{"compound": "Hg4CdSe4Te", "space_group": "Imm2", "system": "antimony on the mercury site (SbHg) (site 4 of 4), 1 out of 12", "method": "DFT-PBE", "unit-cell parameter a [Å]": 4.515, "lattice parameter b [Å]": 4.536, "unit cell dimension c [Å]": 31.63, "⟨d⟩ from the doped site to its 4 NNs [Å]": 2.814, "lattice volume change on a per-atom basis [%]": 2.199}
{"compound": "γ-AlTi", "method": "DFT-PBEsol", "unit-cell parameter a [Å]": 2.794, "unit cell dimension c [Å]": 4.041, "measured": "AlTi (tetragonal P4/mmm): a = 2.826, c = 4.074 Å (phase in multiphase Dy-doped Ti-Al alloy, XRD Rietveld refinement)"}